{"formula": "LaPdZnGe2", "sg": "I-4m2, No. 119", "xc": "r2SCAN", "second-order elastic constant C44 [GPa]": 33.8}
{"formula": "CePd2Ge2", "sg": "I4/mmm", "xc": "r2SCAN", "Ce root mean square displacement (1D RMSD) at 0 K [Å]": 0.036, "Pd root mean square displacement (1D RMSD) at 0 K [Å]": 0.043, "Ge root mean square displacement (1D RMSD) at 0 K [Å]": 0.043}
{"formula": "amorphous Si93La7 oxide", "xc": "r2SCAN+U with HSE06's shift", "remark": "a learned potential made the glass", "calculated Tauc gap energy E_T [eV]": 6.775, "optical constant n at 633 nm": 1.494}
{"formula": "Pb3O4", "sg": "P42/mbc", "case": "holes", "xc": "r2SCAN+SOC", "S at carrier concentration 1e+19 cm⁻³ and T = 300 K [μV/K]": 448, "S at carrier concentration 1e+20 cm⁻³ and T = 300 K [μV/K]": 257}